DFT results

- trimethylsilylated α-cristobalite SiO2(101) (2.4 OSiMe3/nm², 2.4 OH/nm²), O atom (in a molecule with no bond to the surface; bonded to H and C; accepting an H bond from O, donating an H bond to O) of intact adsorbed EtOH, coverage 0.61 × 10¹⁴ cm⁻²: PBEsol ΔSCF on r2SCAN+rVV10 geometries (remark: not checked against measurements; one of several forms of this termination) core-level O 1s binding-energy shift (relative to O bonded to H and C in gaseous EtOH) -1.26 eV
- adsorbed ruthenium cluster of 5 atoms on single-layer WS2, unreacted with the surface: r2SCAN+rVV10 (remark: this method missed its lab check; the flat form isn't level) energy of the heaped or upright form less the flat-lying form -1.62 eV